First-principles data

We ran r2SCAN+SOC on Mo2NiCo (space group P4/mmm) (remark: doubtful) and found that its density of states N(E) averaged over approximately EF ± 0.2 eV is 0.839 states/eV per atom.